Calculated properties

* the transition state for diffusion of N into the Rh(111) surface, 1.8 N atoms/nm², between its most stable site on the surface and that up to 2.15 Å deep: rev-vdW-DF2 largest displacement of a host atom 0.32 Å, strain energy of the host lattice 1.22 eV